Compound	Case	Method	Remark	Thermochemical threshold E_th(0 K) [eV]
reaction CoCl2(thf)(g) + e⁻ → CoCl(thf)(g) + Cl⁻(g)	thf: tetrahydrofuran	ωB97M-V//ωB97X-D3(BJ)	not checked against measurements	0.24